Task: estimate the r2SCAN result for As replacing P (As$_\text{P}$) (site 1 of 2) in trigonal Al$_{3}$P$_{2}$Sb (P3m1, No. 156) (1/18 substitution).
Answer: a-axis length 4.037 Å, c 9.940 Å, average of the 4 shortest interatomic distances from the doping site 2.482 Å and atomic volume change ΔΩ/Ω$_{0}$ 0.390 %

Q: What does r2SCAN give for tetragonal Mg$_{4}$Au$_{5}$Al (P4/mmm, No. 123)?
A: The a-axis length is 3.250 Å and the c is 16.27 Å.

Task: estimate the r2SCAN result for monoclinic Y$_{11}$ScPd$_{2}$Ni$_{2}$ (Pm, No. 6) (well-separated dopants).
Answer: a-axis length 9.388 Å, b 9.679 Å, c 9.454 Å and minimum Sc–Sc separation 5.174 Å

Q: What does r2SCAN give for tetragonal Ca$_{2}$MnPd$_{9}$ (P4/mmm, No. 123)?
A: The a-axis length is 4.039 Å and the c is 12.02 Å.

Task: estimate the r2SCAN result for H replacing O (H$_\text{O}$) (site 2 of 6) in monoclinic MgZnO$_{2}$ (Pm, No. 6) (1/16 substitution).
Answer: a-axis length 5.177 Å, b 6.556 Å, c 5.666 Å, average of the 4 shortest interatomic distances from the doping site 2.101 Å and atomic volume change ΔΩ/Ω$_{0}$ 1.667 %

Q: What does r2SCAN give for P substituting for Te (site 1 of 2) in Y8BTe4Se3 (R-3m) (1 in 8)?
A: The a-axis length is 8.289 Å, the c is 20.76 Å, the average of the 6 shortest interatomic distances from the doping site is 3.056 Å and the atomic volume change ΔΩ/Ω$_{0}$ is -1.672 %.

Task: estimate the r2SCAN result for Ta replacing Hf (Ta$_\text{Hf}$) in tetragonal HfZr$_{4}$Zn$_{5}$ (P4/mmm, No. 123) (1/4 substitution).
Answer: a-axis length 3.308 Å, c 16.54 Å, average of the 8 shortest interatomic distances from the doping site 2.798 Å and atomic volume change ΔΩ/Ω$_{0}$ -0.608 %

Q: What does r2SCAN give for monoclinic HfTiNbSi$_{6}$ (Cm, No. 8)?
A: The a-axis length is 25.66 Å, the b is 3.213 Å and the c is 3.282 Å.

Q: What does r2SCAN give for Zr replacing Mn (Zr$_\text{Mn}$) in tetragonal MnGaGe (P4/nmm, No. 129) (1/8 substitution)?
A: The a-axis length is 4.054 Å, the c is 6.018 Å, the average of the 12 shortest interatomic distances from the doping site is 2.820 Å and the atomic volume change ΔΩ/Ω$_{0}$ is 3.376 %.

Q: What does r2SCAN give for W substituting for V in Sc3VRu4 (R-3m) (1 in 4)?
A: The a-axis length is 4.447 Å, the c is 21.79 Å, the average of the 8 shortest interatomic distances from the doping site is 2.672 Å and the atomic volume change ΔΩ/Ω$_{0}$ is 0.697 %.

Q: What does r2SCAN give for Au replacing Ag (Au$_\text{Ag}$) (site 2 of 2) in tetragonal LiAg$_{2}$SbSe$_{4}$ (I-4, No. 82) (1/8 substitution)?
A: The a-axis length is 6.024 Å, the c is 11.73 Å, the average of the 4 shortest interatomic distances from the doping site is 2.628 Å and the atomic volume change ΔΩ/Ω$_{0}$ is -0.240 %.

Q: What does r2SCAN give for Ca2NBr (R-3m)?
A: The a-axis length is 3.710 Å and the c is 20.60 Å.
In the lab, it shows a = 3.717, c = 21.558 Å.

Q: What does r2SCAN give for K replacing Hf (K$_\text{Hf}$) in tetragonal Hf$_{2}$Ge (I4/mcm, No. 140) (1/16 substitution)?
A: The a-axis length is 6.651 Å, the c is 5.349 Å, the average of the 15 shortest interatomic distances from the doping site is 3.298 Å and the atomic volume change ΔΩ/Ω$_{0}$ is 2.714 %.

Task: estimate the r2SCAN result for cubic HfAuAl (F-43m, No. 216).
Answer: a-axis length 6.250 Å

Task: estimate the r2SCAN result for Mn replacing Cu (Mn$_\text{Cu}$) in L12 Au$_{3}$Cu (x_Mn = 25%).
Answer: a-axis length 4.028 Å, average of the 12 shortest interatomic distances from the doping site 2.857 Å and atomic volume change ΔΩ/Ω$_{0}$ 1.381 %

Task: estimate the r2SCAN result for Zr replacing Lu (Zr$_\text{Lu}$) in rhombohedral LuCuO$_{2}$ (R-3m, No. 166) (1/7 substitution).
Answer: a-axis length 3.436 Å, c 16.92 Å, average of the 6 shortest interatomic distances from the doping site 2.192 Å and atomic volume change ΔΩ/Ω$_{0}$ -0.352 %